Computed values

Task: estimate the G0W0 from r²SCAN, before the exciton result for Ir$_{3}$Si$_{5}$ (P2$_{1}$/c).
Answer: theoretical band gap by G0W0, before the exciton 1.33 eV